DFT results

Within DFT-r2SCAN, CdO in Fm-3m (+1% biaxial strain in the (110) plane) (remark: doubtful: the gap is so narrow that the bands may be crossed or inverted) is found to have a computed direct band gap of 1.347 eV. Measurements on unstrained CdO (rocksalt, Fm-3m) find a smallest direct gap of 2.3 eV (optical band gap).